PBEsol ΔSCF on HSE06 geometries predicts that an added F atom (bonded to 1 Si at 1.61 Å; 0.7 Å into the amorphous SiO2 from the interface) at a Si dangling bond (backed by three Si) with added F (charge 0; 0.1 Å into the Si from the interface) in a stack of model 3 of the SiO$_2$/Si(001) interface (remark: atoms' shifts narrowly missed their lab check; one small model of the interface) has a core-level F 1s binding energy (from the valence band maximum of Si, calibrated to one measured line) of 685.43 eV.
r2SCAN ΔSCF on r2SCAN+rVV10 geometries gives an F atom (bonded to 3 Ru of the surface) of reacted XeF2 (split into Xe (with no bond to the surface), F (on Ru) and HF (with H from the slab, with no bond to the surface)) on H-covered Ru(0001) (θ = 1 ML, fcc sites) (surface concentration Γ = 0.99 nm⁻²) (remark: its lab check passed, but had no case like this; other products may be lower) a core-level F 1s binding energy (from the Fermi level, calibrated to one measured line) of 682.95 eV.
r2SCAN ΔSCF on r2SCAN+rVV10 geometries predicts that an F atom (in C4F6, which has no bond to the surface; bonded to C; F-C 1.34 Å; one of 4 alike) of reacted octafluorocyclobutane (split into C4F6 (with no bond to the surface) and 2 × F (on Si)) on clean NiSi(010) (Pnma setting, b the shortest axis) (surface concentration Γ = 0.89 nm⁻²) (remark: its lab check passed, but had no case like this; the thin slab distorts; the surface is metastable, as it has a lower form; other products may be lower; a charge-transfer final state, so the main line may lie higher) has a core-level F 1s binding energy (from the Fermi level, calibrated to one measured line) of 688.02 eV.
PBEsol ΔSCF on r2SCAN+rVV10 geometries predicts that an F atom (bonded to Si of the surface) of reacted hexafluorobutadiene (split into C4F5 (on Si) and F (on Si)) on H-terminated Si(100)-(2×1) (one H per dimer atom) (surface concentration Γ = 0.85 nm⁻²) (remark: its lab check passed, but had no case like this; other products may be lower) has a core-level F 1s binding energy (from the vacuum level of the adsorbate-free surface, calibrated to one measured line) of 690.41 eV.